Calculated properties

intermetallic FeNi3Al4 [P4/mmm, tetragonal]
functional: SevenNet-0 (machine-learned potential)
remark: without LO-TO splitting
ω_max(Γ): 337 1/cm

cesium rubidium lanthanum iodide CsRb2LaI6 [R3, rhombohedral]
functional: DFT-PBEsol
V/N: 54.1 A^3/atom

hafnium niobium nitride Hf2NbN3 [Immm, orthorhombic]
functional: DFT-r2SCAN
V/N: 11.3 A^3/atom

gold scandium sulfide AuScS2 [R-3m, rhombohedral]
functional: DFT-r2SCAN
remark: doubtful
average κL at 300 K: 7.739 W m-1 K-1
κL,c(300 K): 9.263 W m-1 K-1
lattice thermal conductivity (κxx + κyy + κzz)/3 at 300 K with one isotope per element: 7.756 W m-1 K-1

Sc4S [R-3m], at 0.5 GPa
functional: MACE-MPA-0 (machine-learned potential)
remark: without LO-TO splitting
ω_max(Γ): 326 1/cm

ordered BeZn2STe0.5Se1.5 [C2, monoclinic]
functional: DFT (LDA)
electron effective mass m*: 0.16 m0

ordered AlGe0.5Si0.5 [Cm, monoclinic]
functional: DFT (LDA)
V/N: 17.0 A^3/atom

Hf2N2Se [P-3m1, trigonal]
functional: DFT-r2SCAN
V/N: 14.9 A^3/atom

lanthanum scandate (LaScO3) [R3c, rhombohedral]
functional: DFT-r2SCAN
theoretical density: 5.736 g/cc
mean nearest-neighbour distance: 2.141 Å
a-axis lattice constant: 5.769 Å
unit-cell parameter c: 13.97 Å
average distance from the La site to its 6 nearest neighbors: 2.540 Å
lab value: LaScO3 (perovskite, Pnma): density = 5.786 g/cm³ (from unit-cell volume)

titanium platinum phosphide TiPt5P [P4/mmm, tetragonal]
functional: DFT-r2SCAN
V/N: 15.2 A^3/atom

HgHfI6 [R-3]
functional: DFT (LDA)
electron effective mass m*: 1.01 m0

Mg2LaZn2 [Fmmm]
functional: r2SCAN-L
V/N: 22.6 A^3/atom